Computed values

Calculations on a 2D sheet of monoclinic Pt₃Sn₂SeS₉ (Cm, #8) (layer count 2) with rev-vdW-DF2 (remark: doubtful) yield an ionisation energy of 6.04 eV.
Calculations on the (010) surface of InGa2BAs4 (Cm) (5.9 Å film) with HSE03 yield an ionisation energy of 5.31 eV.
With TM, we obtain for the (100) tetragonal BPSe₄ surface (I4̄, #82) (slab thickness = 11.2 Å) an ionisation energy of 5.33 eV.
With HSE06, we obtain for the (100) surface of MgZn2WN4 (I-42m) (9.4 Å film) an ionisation energy of 6.41 eV.